DFT results

Sr-Rh-Cu-Ga compound Sr$_{2}$Rh$_{3}$CuGa$_{4}$ (P$\bar{4}$m2) / r2SCAN / width of hyperbolic range 0.00 eV / mean interband ε2 from 800 to 2500 nm 43
Ag-Al compound Ag$_{5}$Al$_{7}$ (Pm) / r2SCAN / width of hyperbolic range 0.00 eV / mean interband ε2 from 800 to 2500 nm 64
ScTeS (Cmcm) / r2SCAN+rVV10 / width of hyperbolic range 0.88 eV / mean interband ε2 from 800 to 2500 nm 2.6
Ba-Au compound Ba$_{3}$Au$_{4}$ (Immm) / r2SCAN / width of hyperbolic range 0.00 eV / mean interband ε2 from 800 to 2500 nm 17
Mg6Ag2In (Immm) / r2SCAN / width of hyperbolic range 0.00 eV / mean interband ε2 from 800 to 2500 nm 78
Sr2AgAu (Pmc21) / r2SCAN / width of hyperbolic range 0.00 eV / mean interband ε2 from 800 to 2500 nm 32
rubidium lanthanum fluoride Rb$_{2}$LaF$_{6}$ (P$\bar{6}$2m) / r2SCAN / width of hyperbolic range 0.00 eV / mean interband ε2 from 800 to 2500 nm 1.7
AuSn3P2 (I4/mmm) / r2SCAN / width of hyperbolic range 0.00 eV / mean interband ε2 from 800 to 2500 nm 48
Pd-Cu-Ga compound Pd$_{2}$Cu$_{3}$Ga$_{8}$ (Cmmm) / r2SCAN / width of hyperbolic range 0.00 eV / mean interband ε2 from 800 to 2500 nm 43
CaCu5-type SrCu$_{5}$ (P6/mmm) / r2SCAN / width of hyperbolic range 0.00 eV / mean interband ε2 from 800 to 2500 nm 29
Zr-Nb-Co compound ZrNb$_{2}$Co (P2$_{1}$/m) / r2SCAN / width of hyperbolic range 0.00 eV / mean interband ε2 from 800 to 2500 nm 55
Mg-Rh-Pd compound Mg$_{6}$Rh$_{5}$Pd (Cmmm) / r2SCAN / width of hyperbolic range 0.00 eV / mean interband ε2 from 800 to 2500 nm 18
CaAu2Al (R-3m) / r2SCAN / width of hyperbolic range 0.00 eV / mean interband ε2 from 800 to 2500 nm 15
Ca-Rh-Au-Sn compound Ca$_{2}$Rh$_{3}$AuSn$_{4}$ (P$\bar{4}$m2) / r2SCAN / width of hyperbolic range 0.00 eV / mean interband ε2 from 800 to 2500 nm 36
titanium iridium telluride Ti$_{6}$IrTe$_{2}$ (P$\bar{6}$2m) / r2SCAN / width of hyperbolic range 0.00 eV / mean interband ε2 from 800 to 2500 nm 41
Ca-La-Rh compound CaLaRh$_{2}$ (P4/mmm) / r2SCAN / width of hyperbolic range 0.00 eV / mean interband ε2 from 800 to 2500 nm 29
Y-Cu-Ga compound YCuGa$_{6}$ (P4/mmm) / r2SCAN / width of hyperbolic range 0.00 eV / mean interband ε2 from 800 to 2500 nm 59
Y-Au-Ga compound Y$_{3}$Au$_{7}$Ga$_{4}$ (C2/m) / r2SCAN / width of hyperbolic range 0.00 eV / mean interband ε2 from 800 to 2500 nm 43
Ti-Rh-Pt compound Ti$_{2}$RhPt (P4/mmm) / r2SCAN / width of hyperbolic range 0.00 eV / mean interband ε2 from 800 to 2500 nm 28
lanthanum gold oxide La$_{3}$Au$_{2}$O (C2/c) / r2SCAN / width of hyperbolic range 0.00 eV / mean interband ε2 from 800 to 2500 nm 34
Hf2Ni3Cu4 (C2/m) / r2SCAN / width of hyperbolic range 0.00 eV / mean interband ε2 from 800 to 2500 nm 63
Mg-Ga-Sn compound Mg$_{8}$Ga$_{2}$Sn (C2/m) / r2SCAN / width of hyperbolic range 0.00 eV / mean interband ε2 from 800 to 2500 nm 40
Rh-Zn-Al compound Rh$_{2}$ZnAl (P4/mmm) / r2SCAN / width of hyperbolic range 0.00 eV / mean interband ε2 from 800 to 2500 nm 16
Pd3Sn2As (Cmc21) / r2SCAN / width of hyperbolic range 0.00 eV / mean interband ε2 from 800 to 2500 nm 47
Y-Au-Zn-In compound Y$_{2}$Au$_{4}$Zn$_{3}$In (P$\bar{4}$m2) / r2SCAN / width of hyperbolic range 0.00 eV / mean interband ε2 from 800 to 2500 nm 39
Ac-Pd-Al compound AcPd$_{2}$Al$_{3}$ (P6/mmm) / r2SCAN / width of hyperbolic range 0.00 eV / mean interband ε2 from 800 to 2500 nm 18
zirconium cobalt silicide Zr$_{2}$Co$_{2}$Si (C2/c) / r2SCAN / width of hyperbolic range 0.00 eV / mean interband ε2 from 800 to 2500 nm 45
gold lead phosphide Au$_{2}$PbP$_{2}$ (Cmcm) / r2SCAN / width of hyperbolic range 0.00 eV / mean interband ε2 from 800 to 2500 nm 26
Mg-Ga compound Mg$_{5}$Ga$_{3}$ (Fmmm) / r2SCAN / width of hyperbolic range 0.00 eV / mean interband ε2 from 800 to 2500 nm 53
Y-Pd-In compound Y$_{6}$Pd$_{2}$In (Immm) / r2SCAN / width of hyperbolic range 0.00 eV / mean interband ε2 from 800 to 2500 nm 38
Ca-La-Ag-Al compound Ca$_{2}$LaAg$_{2}$Al$_{7}$ (R$\bar{3}$m) / r2SCAN / width of hyperbolic range 0.00 eV / mean interband ε2 from 800 to 2500 nm 38
Mn3Zn5 (Cmmm) / r2SCAN / width of hyperbolic range 0.00 eV / mean interband ε2 from 800 to 2500 nm 38